Computed values

Formula, Symmetry, Case, Theory, Remark, Result
Zr8Zn7Cu, Cmmm, middle pair, HSE06, doubtful: it includes the strain energy of another functional's geometry, interaction energy of the pair (negative for attraction) 0.085 eV
Sn3Si7, No. 44, "neutral v_{Sn} defect (site 2 of 3), 30-atom cell", PBEsol, -, density of states within about 0.4 eV of the Fermi level 0.176 states/eV per atom